{"formula": "amorphous In-Ga-Zn oxide (In:Ga:Zn = 1:3:6)", "case": "O atom (bonded to 1 In and 2 Ga at 1.82 to 2.13 Å), defect-free, quenched sample 4", "xc": "r2SCAN with semicore states", "remark": "such values missed their lab check; a learned potential made the glass", "¹⁷O quadrupole coupling constant (C_Q) [MHz]": 4.79}
{"formula": "N_O in amorphous In-Ga-Zn-O (In:Ga:Zn = 5:1:6)", "case": "at an O site originally bonded to Zn at 1.97 Å, In at 2.05 Å, In at 2.12 Å, Zn at 2.33 Å", "xc": "DFT-r2SCAN", "remark": "a learned potential made the glass; not checked against measurements, and a related check on crystals missed; a single hole may be bound too weakly; one site in one model", "(+/0) CTL below the CBM [eV]": 0.47, "(0/−) CTL below the CBM [eV]": 0.41, "(+/0) CTL above the VBM [eV]": 0.64, "(0/−) CTL above the VBM [eV]": 0.70}
{"formula": "the reaction MoO(NH)(OH)* → MoO(OH)* + NH* on Mo/N-terminated β-Mo2N(001)", "xc": "harmonic transition-state theory on optB88-vdW//rev-vdW-DF2", "remark": "the same calculation in rev-vdW-DF2 missed its lab check on barriers", "decadic logarithm of the forward rate coefficient in s⁻¹ at 200 °C": 4.2, "decadic logarithm of the forward rate coefficient in s⁻¹ at 300 °C": 5.7, "decadic logarithm of the forward rate coefficient in s⁻¹ at 400 °C": 6.7, "300 °C reverse rate constant per site at unit coverages, log10(k/s⁻¹)": 1.6}
{"formula": "Si", "case": "Ni interstitial defect, neutral, 1e20 defects/cm³", "xc": "HSE06 (partly with r2SCAN force constants) + T-matrix and Boltzmann transport", "remark": "the same calculation in r2SCAN missed its lab check; rough, as an atom is too loosely held to be harmonic", "mean phonon-defect scattering rate τ⁻¹ at 1 THz from the force-constant perturbation VK alone [ns⁻¹]": 0.015, "mean phonon-defect scattering rate τ⁻¹ at 1.5 THz from the force-constant perturbation VK alone [ns⁻¹]": 0.082, "mean phonon-defect scattering rate τ⁻¹ at 2 THz from the force-constant perturbation VK alone [ns⁻¹]": 0.31, "mean phonon-defect scattering rate τ⁻¹ at 3 THz from the force-constant perturbation VK alone [ns⁻¹]": 3.8, "mean phonon-defect scattering rate τ⁻¹ at 4 THz from the force-constant perturbation VK alone [ns⁻¹]": 51, "mean phonon-defect scattering rate τ⁻¹ at 6 THz from the force-constant perturbation VK alone [ns⁻¹]": 82}